- Bi3Sb3Se8S, sheet: PBE valence band maximum below the vacuum level 5.63 eV
- CdIn4As4S (space group R3m), (11-20) slab, slab thickness = 8.7 Å: r²SCAN+D3(BJ) theoretical direct gap Eg,dir 1.168 eV
- Al3Ga3As4Sb2 (space group Cm), (010) slab, slab thickness = 18.8 Å: HSE06@PBE theoretical direct gap Eg,dir 1.326 eV
- cubic argentous oxide, (111) slab, slab thickness = 10.9 Å: LDA valence band maximum below the vacuum level 5.44 eV